Computed values

Compound, Method, Remark, Result
amorphous Al71Hf16Zr7Y6 oxide, r2SCAN with HSE06's shift, a learned potential made the glass, theoretical Tauc gap 5.74 eV; refractive index at 633 nm 1.823
amorphous Hf44Zr40Y16 oxide, r2SCAN with HSE06's shift, a learned potential made the glass, theoretical Tauc gap 5.23 eV; refractive index at 633 nm 2.122
"AlON glass (45.1 at.% Al, 29.7 at.% O and 25.3 at.% N)", r2SCAN+rVV10, a learned potential made the glass, density 3.110 g/cm³; Young's modulus 200 GPa; mean coordination of the cations 4.24; mean bond length 1.849 Å; formation energy -2.30 eV/atom
"indium silicon tungsten oxide glass (Si/(In+Si+W) = 0.21, W/(In+Si+W) = 0.15)", r2SCAN with HSE06's shift, a learned potential made the glass, theoretical Tauc gap 3.66 eV; refractive index at 633 nm 1.967
amorphous Al47Hf29La24 oxide, r2SCAN+rVV10, a learned potential made the glass, density 6.028 g/cm³; Young's modulus 120 GPa; mean coordination of the cations 5.63; mean bond length 2.117 Å; formation energy -3.52 eV/atom
silicon calcium oxide glass (Ca/(Si+Ca) = 0.4), r2SCAN with HSE06's shift, a learned potential made the glass, theoretical Tauc gap 6.51 eV; refractive index at 633 nm 1.614
"silicon zinc aluminum oxide glass (Zn/(Si+Zn+Al) = 0.24, Al/(Si+Zn+Al) = 0.06)", r2SCAN with HSE06's shift, a learned potential made the glass, theoretical Tauc gap 4.95 eV; refractive index at 633 nm 1.532
"HfZrAlON glass (16.6 at.% Hf, 11.7 at.% Zr, 9.5 at.% Al, 44.8 at.% O and 17.4 at.% N)", r2SCAN with HSE06's shift, a learned potential made the glass, theoretical Tauc gap 3.60 eV; refractive index at 633 nm 2.257
"zirconium lanthanum silicon titanium oxide glass (La/(Zr+La+Si+Ti) = 0.26, Si/(Zr+La+Si+Ti) = 0.26, Ti/(Zr+La+Si+Ti) = 0.12)", r2SCAN+rVV10, a learned potential made the glass, density 4.814 g/cm³; Young's modulus 98.6 GPa; mean coordination of the cations 5.88; mean bond length 2.142 Å; formation energy -3.49 eV/atom
"Ge–Si–Te glass (29 at.% Ge, 14 at.% Si and 57 at.% Te)", r2SCAN with HSE06's shift, "a learned potential made the glass; this method failed a lab check: Tauc gap, between like materials", theoretical Tauc gap 0.739 eV
"silicon aluminum lanthanum zinc oxide glass (Al/(Si+Al+La+Zn) = 0.21, La/(Si+Al+La+Zn) = 0.07, Zn/(Si+Al+La+Zn) = 0.06)", r2SCAN+rVV10, a learned potential made the glass, density 2.861 g/cm³; Young's modulus 76.8 GPa; mean coordination of the cations 4.29; mean bond length 1.784 Å; formation energy -3.01 eV/atom
"hafnium yttrium zirconium oxide glass (Y/(Hf+Y+Zr) = 0.28, Zr/(Hf+Y+Zr) = 0.14)", r2SCAN+rVV10, a learned potential made the glass, density 7.747 g/cm³; Young's modulus 136 GPa; mean coordination of the cations 6.48; mean bond length 2.172 Å; formation energy -3.77 eV/atom